Calculated properties

Calculations on a La substitutional on Y in tetragonal YSi2 (1 in 10) with HSE06 yield a substitution energy of -0.28 eV.

With HISS, we obtain for a Ti substitutional on Mo in tetragonal MgMo2Si2 (magnesium molybdenum silicide) in P4/mbm (1 in 12) a density of states within about 0.4 eV of the Fermi level of 0.086 states/eV per atom.

With rVV10, we obtain for a freestanding sheet of monoclinic BaSe2O5 in C2/c (2 layers) a cleavage energy of 0.44 J/m2.

With HSE06, we obtain for a F substitutional on O (2-fold site) in orthorhombic BiO2 (bismuth oxide) in Pnna (1 in 32) a theoretical widest gap near the Fermi level of 1.707 eV and a theoretical gap between filled and empty levels of 0.000 eV. In experiments on undoped BiO2 (monoclinic, C2/c), the optical gap is 2.0 eV (powder, UV-Vis diffuse reflectance).

With MACE-MPA-0+D3(BJ) (machine-learned potential), we obtain for the (11-20) surface of InAl3As2Sb2 in R3m (4.3 Å film) a surface energy of 0.64 J/m2.

With HSE06, we obtain for a neutral interstitial O atom in orthorhombic Ta2W3Mo3 intermetallic in Pmm2 (32-atom cell, from the pure elements) (remark: doubtful: it includes the strain energy of another functional's geometry) a defect formation energy of -0.70 eV.

Calculations on orthorhombic RuNi5 intermetallic in Pmmn with PET-OMat-S (machine-learned potential) yield a volume of 11.3 Å³/atom.

Calculations on SnZnS2 in Cm with MS-PBEl (remark: doubtful: it includes the strain energy of another functional's geometry) yield an energy of formation of -0.38 eV/atom.

With HSE06, we obtain for cubic NbWMo2 intermetallic in F-43m (remark: doubtful) a density of states within about 0.4 eV of the Fermi level of 0.421 states/eV per atom.

With PBEsol, we obtain for a neutral Te-site vacancy (3-fold site) in triclinic CsMnTe2 (cesium manganese telluride) in P-1 (32-atom cell) (remark: doubtful: the moment doesn't fit the electron count, so bands are partly filled on this k-mesh) a net spin moment of the cell of 1.333 μB and a largest spin moment on one atom of 3.853 μB.

Calculations on monoclinic InAl4As3Sb2 in C2 with PBEsol yield a hole mass (harmonic mean over directions) of 0.171 m_e, a shear modulus (Hill average) of 32.20 GPa, a Young's modulus (Hill average) of 82.13 GPa, a Poisson's ratio (Hill average) of 0.275 and a Vickers hardness (empirical estimate) of 4.862 GPa.

Calculations on the (1 0 0) facet of tetragonal CoNi2Cu intermetallic in I4/mmm (3.5 Å film) with r2SCAN yield a net moment of 0.86 μB/atom.

With r2SCAN, we obtain for a F substitutional on C in hexagonal HfZrCS in P-6m2 (1 in 8) a density of states within about 0.4 eV of the Fermi level of 0.287 states/eV per atom.

Calculations on the (110) surface of Cu2CdSiS2Se2 in Fmm2 (13.9 Å film) with BEEF-vdW yield an electron affinity of 5.14 eV.

With PBEsol, we obtain for a neutral H vacancy in CaMnAsH in P4/nmm (32-atom cell, from the pure elements) a defect formation energy of 0.81 eV.

Calculations on rhombohedral BaFeNiP2O8 in R3 with PBEsol+DMFT yield a largest lasting moment of a d shell in the paramagnet of 3.838 μB and a largest instantaneous moment of a d shell of 3.858 μB.

Calculations on the (101) surface of Fe3Co4 in I4/mmm (8.3 Å film) with PBEsol yield a density of states within about 0.2 eV of the Fermi level of 0.843 states/eV per atom, a spin polarisation near the Fermi level of -63.10 % and a largest spin moment on one atom of 2.951 μB.

With PET-MAD-S 1.6 (machine-learned potential), we obtain for a neutral Sn-on-Pt antisite defect in trigonal SnPtS4 (tin platinum sulfide) in P3m1 (24-atom cell, from the pure elements) (remark: doubtful: it includes the strain energy of another functional's geometry) a defect formation energy of -0.06 eV.

Calculations on the (010) surface of RhAsS in Pca21 (11.5 Å film) with r2SCAN yield an ionization energy of 5.08 eV.

Calculations on a neutral Ga-on-Ru antisite in RuPtGa2 in P4/mmm (32-atom cell) with r2SCAN (remark: doubtful: the average over energy may be far from the value at the Fermi level itself, and can even change the other way) yield a density of states within about 0.4 eV of the Fermi level of 0.324 states/eV per atom.

With r2SCAN+D3(BJ), we obtain for a neutral W-site vacancy in hexagonal WNbS4 (tungsten niobium sulfide) in P-6m2 (24-atom cell) a mean outward shift of the defect site's first shell of neighbours of 0.056 Å and a largest shift of a host atom of 0.107 Å.

Calculations on Au substituting for Pd in La5PdCu2 in Fmmm (1 in 4) with HSE06 yield a density of states within about 0.4 eV of the Fermi level of 0.979 states/eV per atom.

Calculations on Cu substituting for Cd (site 3 of 3) in Cd3Hg2Se5 in R3m (8.33% Cu) with PBEsol (remark: doubtful: the moment doesn't fit the electron count, so bands are partly filled on this k-mesh) yield a net spin moment of the cell of 0.549 μB and a largest spin moment on one atom of 0.115 μB.

Calculations on HfZrTi2C2N2 in C2/m with HSE06 yield a theoretical band gap of 0.00 eV.

With r2SCAN, we obtain for the (1 0 0) facet of tetragonal WV2O6 (tungsten vanadium oxide) in P42/mnm (7.0 Å film) (remark: doubtful: the run may have ended in a false, metastable or unconverged electronic or spin state) a net moment of 0.37 μB/atom.

Calculations on Na substituting for Sr in RaSrBr4 in R-3m (1 in 4) with HSE06 (remark: doubtful: it includes the strain energy of another functional's geometry) yield a substitution energy of 5.14 eV.

With PBEsol, we obtain for a neutral Al-site vacancy (next to 6 Al and 6 Hf) in trigonal Hf3VAl2C2 (hafnium vanadium aluminum carbide) in P3m1 (32-atom cell, from the pure elements) a defect formation energy of 3.01 eV.

Calculations on CsTiSeS2 in P-1 with GAM yield a hole mass (harmonic mean over directions) of 1.411 m_e.

With PBEsol, we obtain for AgAlSiTeSe3 in P1 a transverse speed of sound in a polycrystal of 1.997 km/s and an elastic Debye temperature of 225.4 K.

Calculations on trigonal Ta2WVS8 (tantalum tungsten vanadium sulfide) in P3m1 with HSE06+D3(BJ) yield a density of states within about 0.4 eV of the Fermi level of 0.300 states/eV per atom, a spin polarisation near the Fermi level of 6.66 % and a largest spin moment on one atom of 1.200 μB.

Calculations on the (0001) facet of rhombohedral YPt2Pd3 intermetallic in R-3m (7.0 Å film) with vdW-DF3-opt1 yield a theoretical band gap of 0.00 eV.

With PET-OMAD-S (machine-learned potential), we obtain for a Cd substitutional on In (site 2 of 2) in monoclinic In3Ga2AlAs6 (indium gallium aluminum arsenide) in P2 (1 in 6) a substitution energy of 0.61 eV.